r2SCAN+rVV10 run on hydroxylated α-Al₂O₃ (0001) facet with bridge-bonded OH at a surface concentration of 15.3/nm², Si atom (in SiH3; bonded to 3 H, and to O of the surface) of the adsorbed product of the step O-H* + Si2H6 → O-SiH3* + SiH4, 0.73 nm⁻² coverage (remark: the product may have lower forms) finished: bond length Si-H = 1.49 Å, bond length Si-O (to the surface) = 1.63 Å, height above the adsorbate-free surface's top heavy atom = 1.7 Å